Simulation summary

Within PBEsol, Ti₂TaMo₆ in C2/m, #12 is found to have an electronic density of states near the Fermi level (within about 0.2 eV) of 0.845 states/eV per atom, a G_Hill of 89.84 GPa, a Young's modulus (Voigt–Reuss–Hill average) of 238.2 GPa, a VRH Poisson's ratio of 0.325, a polycrystalline P-wave velocity of 5.867 km s⁻¹ and a S-wave velocity of the polycrystalline material of 2.985 km s⁻¹.
a CoAg₃Cu₂(112̄0) slab in P3m1, #156 (thickness t = 8.2 Å) was studied in BEEF-vdW, where its electronic density of states near the Fermi level (within about 0.2 eV) equals 0.537 states/eV per atom, its spin polarization around the Fermi energy equals -36.56 % and its max. atomic spin moment m_s equals 1.822 μB.
The (101) surface of Y5Zn in P4/mmm (10.2 Å film) was studied in PBEsol, where its electronic density of states near the Fermi level (within about 0.2 eV) equals 1.532 states/eV per atom.
Within vdW-DF3-opt2, a (110) film of Ti4FeNi (about 8 Å thick) is found to have an electronic density of states near the Fermi level (within about 0.2 eV) of 1.151 states/eV per atom.
The (010) surface of TaNb2W2Mo in Amm2 (9.0 Å film) was studied in r2SCAN, where its electronic density of states near the Fermi level (within about 0.2 eV) equals 0.821 states/eV per atom.
MgAuIn in F-43m was studied in PBEsol, where its electronic density of states near the Fermi level (within about 0.2 eV) equals 0.389 states/eV per atom, its Fermi velocity averaged over the Fermi surface equals 10.79 10⁵ m/s, its G_Hill equals 21.49 GPa, its Young's modulus (Voigt–Reuss–Hill average) equals 58.73 GPa, its C11 equals 100.5 GPa and its C12 equals 59.77 GPa.
The (11-20) surface of V2AlN in R-3m (7.1 Å film) was studied in PBEsol, where its electronic density of states near the Fermi level (within about 0.2 eV) equals 0.914 states/eV per atom.
Within r2SCAN, a (112̄0)-oriented film of vanadium aluminium carbide (around 7 Å in thickness, indices relative to the ordered structure's axes, outermost Al exchanged for Si) is found to have an electronic density of states near the Fermi level (within about 0.2 eV) of 0.566 states/eV per atom.